{"formula": "PF3 on P-precovered Ru(0001) (5.9 P/nm²)", "case": "1.02 nm² surface supercell", "xc": "rev-vdW-DF2", "remark": "the surface itself rearranges; an adsorbed state may be short-lived", "minimum adsorbate–surface P–Ru distance [Å]": 2.26, "F–P bond distance in the adsorbate [Å]": 1.58}